DFT results

compound & symmetry & case & method & ΔE$_{sub}$ [eV] \\
\hline
Ca$_2$Zn$_4$InGa$_3$ & C222, orthorhombic & Li-on-Zn substitution (site 1 of 3), 1 out of 12 & PBEsol & 0.16 \\
ZrSe$_3$ (zirconium triselenide) & P2$_1$/m, monoclinic & Sn-on-Se substitution (site 2 of 3), 1 out of 24 & r²SCAN+D3(BJ) & 0.87 \\